We ran DFT-r2SCAN on H_i near the SiO2/4H-SiC interface, polar (0001) and (000-1) faces (4.6 Å into the 4H-SiC from interface 1, the Si face, (0001), of 4H-SiC against SiO2, bonded to 1 C + 1 Si at charge +1, bonded to 3 Si at charge -1) (remark: one site in one model; its depth differs with its charge; the same calculation in HSE06 missed its lab check) and found that its effective correlation energy U (charge 0) is -0.91 eV.

When the reaction H* + H* → H2(g) (recombinative desorption) at the two atoms of one dimer (Si-H and Ge-H) on H-terminated Si0.5Ge0.5(001)-(2×1) at the in-plane lattice parameter of Si (−2.0% strain) (slab model with a 2.36 nm² lateral cell) is calculated with transition-state theory on RPBE//r²SCAN+rVV10 (remark: r2SCAN+rVV10 missed its lab check on barriers; a higher saddle may lie on the way; one random arrangement of the alloy; other bonds change too; the surface rearranged as it relaxed), the log10 of the rate constant of crossing the barrier in s⁻¹ (400 °C) is -1.0, the log10 of the rate constant of crossing the barrier in s⁻¹ (600 °C) is 2.3, the log10 of the rate constant of crossing the barrier in s⁻¹ (800 °C) is 4.4 and the log10 of the rate constant of crossing the barrier in s⁻¹ (1000 °C) is 5.9.

When the second transition state in the aqueous cleavage of the Ge-H bond of Ge(SiH3)2F-H (a cluster model of SiGe) by HF (3 further explicit waters, etchant at 1 mol/L, associative path; at this point: Ge-H breaks and H transfer) is calculated with ωB97M-V/SMD//B3LYP-D4, the Ge-H Wiberg bond order (bond to the leaving group) is 0.37, the intrinsic atomic orbital charge on the central Ge is 0.81 e and the intrinsic atomic orbital charge on the leaving H is -0.28 e.

When GaN:Y (33.3 cat%), layered hexagonal structure with the layers fixed flat (wz (0001) in-plane lattice, ε_∥ = 0%, 1 SQS, Ga32Y16N48) is calculated with DFT-PBEsol (remark: not checked against measurements), the lattice constant a is 3.397 Å and the lattice constant c is 5.147 Å.

We ran r²SCAN on r²SCAN+rVV10 geometries on the adsorbed product of the step RuO4 → RuO3* + O* on uncovered (111) face of copper (areal coverage of 1.14 per square nanometer) (remark: the product may have lower forms) and found that its work function with the adsorbate is 5.53 eV.

When a Ga atom (bonded to 5 O at 1.85 to 2.09 Å) (the higher in coupling of 2 such) in amorphous In-Ga-Zn oxide (In:Ga:Zn = 1:2:1) (defect-free, quenched sample 2) is calculated with r²SCAN with semicore states (remark: such values missed their lab check; a learned potential made the glass), the quadrupole coupling C_Q of ⁷¹Ga is 13.8 MHz.

When an isolated slab with 6 metal-atom layers built from bulk P42/nmc HfO2 in the (001) orientation (Miller indices referred to a 3.6 × 3.6 × 5.2 Å cell, 1 HCl adsorbed per 25 Å² surface cell on each side) is calculated with HSE06 on r²SCAN+rVV10 geometries (remark: not checked against measurements), the energy of the crystal that it was cut from relative to the bulk monoclinic (P21/c) phase is 154.7 meV per cation.

When the gas-phase reaction BH2(NEt2) → BH + HNEt2 is calculated with r²SCAN-D4//PBE0-D3(BJ) (remark: not checked against measurements; the program warned about an electronic state), the reaction enthalpy at 298 K is 524.6 kJ/mol.

We ran rev-vdW-DF2 on solid C12H26Br2GeN2 (SMILES CC1C(C)[N](C(C)(C)C)[Ge]([Br])([Br])[N]1C(C)(C)C) (molecular crystal, space group P21/c, 4 formula units per primitive cell, hypothetical packing copied from the Si analogue, an ordered model of a disordered crystal) and found that its mean Ge-Br bond length is 2.358 Å, its mean Ge-N bond length is 1.813 Å, its shortest intermolecular H-H contact is 2.13 Å, its shortest intermolecular Br-Br contact is 3.56 Å and its shortest intermolecular Br-H contact is 2.90 Å.

When wurtzite Ga0.75Sc0.25N with B on 8.33% of the cation sites (stress-free, one quasi-random Ga32Sc12B4N48 cell, uniform polarization reversal through the layered hexagonal structure) is calculated with DFT-r2SCAN, the spontaneous polarization (half the charge switched along c) is 126.2 μC/cm².

We ran harmonic transition-state theory on rev-vdW-DF2 on the elementary step CHCCHCCH* → CHCCH* + CHC* on Si-terminated PtSi(011) (b < a < c setting) (remark: this method missed its lab check on barriers; a much lower path may exist) and found that its log10 of the forward rate constant in s⁻¹ (200 °C) is -9.3, its log10 of the forward rate constant in s⁻¹ (300 °C) is -5.3, its log10 of the forward rate constant in s⁻¹ (400 °C) is -2.4 and its log10 of the backward rate constant in s⁻¹ (300 °C, per site at unit coverages) is -2.6.

We ran HSE06-D3//r²SCAN+rVV10 on HCOOH on an isolated monolayer of WSe2 (molecular adsorption, coverage 0.66 nm⁻²) (remark: not checked against measurements) and found that its adsorption energy (negative if bound) is -0.30 eV.